{"formula": "tetragonal HfCoAl2", "sg": "P4/mmm", "case": "neutral native cobalt interstitial (Co(i)), periodic cell with 32 atoms", "xc": "r²SCAN", "largest shift of a host atom [Å]": 0.646}
{"formula": "hexagonal BaSb", "sg": "P-62m", "case": "potassium substitutional on barium (K(Ba)) (site 2 of 2), site fraction 1/18", "xc": "r²SCAN", "substitution energy [eV]": 1.93}
{"formula": "tetragonal Mg3Y2", "sg": "P4/mmm", "case": "neutral magnesium-site vacancy (V(Mg)) (site 3 of 4), yttrium-rich, 40 atoms/cell", "xc": "SevenNet-l3i5 (machine-learned potential)", "formation energy [eV]": 0.76}
{"formula": "tetragonal TiGaAl", "sg": "I4_1/amd", "case": "manganese substitutional on titanium (Mn(Ti)), site fraction 1/8", "xc": "PET-OMat-S (machine-learned potential)", "substitution energy [eV]": 1.23}
{"formula": "monoclinic ScBiO3(100) surface", "sg": "P2_1/c", "case": "13.0 Å slab", "xc": "HSE06", "ionization potential [eV]": 6.46}
{"formula": "UHg2", "sg": "P6/mmm", "case": "(11-20) surface, 10.1 Å film", "xc": "LDA", "density of states within about 0.2 eV of the Fermi level [states/eV per atom]": 2.238, "spin polarisation near the Fermi level [%]": 60.41, "largest spin moment on one atom [μB]": 2.540}
{"formula": "Sr2WAgO6", "sg": "C2/m", "case": "Ca substituting for Sr, 1 in 6", "xc": "r2SCAN-L", "remark": "doubtful: it includes the strain energy of another functional's geometry", "substitution energy [eV]": 0.06}
{"formula": "triclinic InGa2NAs2", "sg": "P1", "xc": "HSE06", "density of states within about 0.4 eV of the Fermi level [states/eV per atom]": 0.035}
{"formula": "trigonal SrCu2SnSb2", "sg": "P-3m1", "case": "tellurium substitutional on antimony (Te(Sb)), site fraction 1/8", "xc": "AM05", "remark": "doubtful: it includes the strain energy of another functional's geometry", "substitution energy [eV]": -0.20}
{"formula": "monoclinic Rh4NiZn", "sg": "C2/m", "xc": "HSE06", "remark": "doubtful: it includes the strain energy of another functional's geometry", "formation energy [eV per atom]": -0.07}
{"formula": "MgTaIrZn", "sg": "F-43m", "case": "Cu substituting for Ir, 1 in 8", "xc": "vdW-DF2", "remark": "doubtful: it includes the strain energy of another functional's geometry", "substitution energy [eV]": 2.20}
{"formula": "Pd2Si", "sg": "Fm-3m", "case": "(110) surface, 12.0 Å film", "xc": "r2SCAN+SOC", "surface energy [J/m²]": 1.20}